Computed values

We ran r²SCAN on a Nb4N5/Si (001) Schottky junction and found that its interface energy is 1.45 J m-2. When a film of Ni3Sn4 (100) (C2/m) on GaN (10-10) (P6_3mc) is calculated with r2SCAN+rVV10 with HSE06 band edges (remark: this method failed a lab check: a barrier's change between two metals on one substrate), the φ_Bn is 1.46 eV and the φ_Bp is 1.73 eV. When Zn0.6875Cd0.3125Se/Zn0.25Cd0.75S on GaAs(110) is calculated with HSE06 + SOC, the conduction band offset E_c(second layer) − E_c(first layer) is -0.271 eV, the valence band offset E_v(first layer) − E_v(second layer) is 0.667 eV, the calculated band gap of the first layer is 1.893 eV and the calculated band gap of the second layer is 2.290 eV. We ran r²SCAN on crystalline RuTa on amorphous ZrO2 (remark: a learned potential made the glass; this method failed its lab check) and found that its eWF is 3.828 eV. We ran r2SCAN+rVV10 on TiH2 (101) (I4/mmm) on RbDyS2 (0001) (R-3m) and found that its d_min (film–substrate) is 3.18 Å and its interface dipole potential step ΔV is 2.41 eV. We ran r2SCAN+rVV10 with HSE06 band edges on CaTiO3 (001) (Pnma) covered by CeO2 (110) (Fm-3m) and found that its valence band offset E_v(film) − E_v(substrate) is 0.96 eV and its conduction band offset E_c(film) − E_c(substrate) is 0.51 eV. We ran r2SCAN+rVV10 on Ti5Si4 (001) (P4_12_12) on La2SiO5 (010) (P2_1/c) and found that its d_min (film–substrate) is 1.87 Å and its interface dipole potential step ΔV is 1.16 eV. When Bi4O7 (010) (P-1) on Ge (111) (Fd-3m) is calculated with r2SCAN+rVV10, the work per unit area to separate the interface into two free surfaces is 1.43 J m-2, the d_min (film–substrate) is 1.77 Å and the interface dipole potential step ΔV is -0.73 eV. We ran r2SCAN with HSE06 band edges on TaIr on 4H-SiC(0001) (remark: this method failed its lab check) and found that its φ_Bn is 1.13 eV and its φ_Bp is 2.00 eV. We ran r²SCAN on C in place of Si at the interface of NiSi(010) on Si(001) (1.69×10¹⁴ per cm²) (remark: another sort of site lies lower; an idealized interface; this method failed its lab check) and found that its E_seg (from bulk Si) is -0.84 eV, its interfacial segregation energy relative to bulk NiSi is -2.59 eV, its E(impurity in NiSi) − E(impurity in Si) is 1.76 eV and its n-type SBH modulation by the interfacial dopant, relative to the undoped contact is 0.01 eV. When Cu3Au (111)/B-ended NbB2 (0001) is calculated with r2SCAN+rVV10, the reversible work per unit area to separate the interface into two free surfaces is 3.04 J m-2, the adhesion work (no more than twice the surface energy of the metal) is 3.04 J m-2, the contact angle is 30 ° and the interface spacing is 1.88 Å. When Ni (111)/Ti-ended PbTiO3 (100) is calculated with r2SCAN+rVV10 (remark: this method failed a lab check: a work of adhesion's change between two substrates), the reversible work per unit area to separate the interface into two free surfaces is 1.71 J m-2, the adhesion work (no more than twice the surface energy of the metal) is 1.71 J m-2 and the contact angle is 108 °. We ran r2SCAN+rVV10 on 4H SiC (10-10) on Ca3SnO (100) (Pm-3m) and found that its work per unit area to separate the interface into two free surfaces is 2.08 J m-2, its d_min (film–substrate) is 1.67 Å and its interface dipole potential step ΔV is 2.35 eV. We ran r²SCAN on a MnSi/Si (001) Schottky junction, with interfacial Te and found that its interface energy is 1.81 J m-2. When Bi2O2Te (112) (I4/mmm) covered by Y3GaO6 (110) (Cmc2_1) is calculated with r2SCAN+rVV10 with HSE06 band edges, the valence band offset E_v(film) − E_v(substrate) is -2.58 eV. When Ia-3 Dy2O3(110) on P-4m2 InGaAs2(112) [zincblende (110)] is calculated with r2SCAN+rVV10, the work per unit area to separate the interface into two free surfaces is 0.73 J m-2, the d_min (film–substrate) is 1.93 Å and the interface dipole potential step ΔV is -1.80 eV. We ran r²SCAN on a HfZn2/AlGaN2 (0001) Schottky junction and found that its interface energy is -0.84 J m-2. When P63/mmc MoTe2(0001) on I4/mmm Ba4As2O(001) is calculated with r2SCAN+rVV10 with HSE06 band edges, the valence band offset E_v(film) − E_v(substrate) is -0.69 eV and the conduction band offset E_c(film) − E_c(substrate) is -0.61 eV. We ran r2SCAN with HSE06 band edges on a Hf2Si/Si (111) Schottky junction (remark: this method failed its lab check) and found that its φ_Bn is 0.52 eV and its φ_Bp is 0.60 eV. When AlAs (110) (F-43m) covered by Ca4Bi2O (001) (I4/mmm) is calculated with r2SCAN+rVV10 with HSE06 band edges, the valence band offset E_v(film) − E_v(substrate) is 1.44 eV and the conduction band offset E_c(film) − E_c(substrate) is 0.38 eV. We ran r2SCAN+rVV10 on W(110) on MgSiN2(100) (β-NaFeO2 structure) (remark: this method failed its lab check) and found that its reversible work per unit area to separate the interface into two free surfaces is 2.54 J m-2, its adhesion work (no more than twice the surface energy of the metal) is 2.54 J m-2 and its contact angle is 110 °. We ran r2SCAN with HSE06 band edges on a MgCu2/6H-SiC (000-1) Schottky junction (remark: this method failed its lab check) and found that its φ_Bn is 1.54 eV and its φ_Bp is 1.37 eV. We ran r2SCAN+rVV10 with HSE06 band edges on Fm-3m HfB12(100) on P4/nmm Ba2OTe(001) (remark: this method failed a lab check: a barrier's change between two metals on one substrate) and found that its φ_Bn is 0.63 eV and its φ_Bp is 1.78 eV. When CoGa (110) (Pm-3m) on TiRu (100) (Pm-3m) is calculated with r2SCAN+rVV10, the work per unit area to separate the interface into two free surfaces is 3.75 J m-2, the d_min (film–substrate) is 2.36 Å and the contact potential difference Φ(film) − Φ(substrate) is 0.91 eV.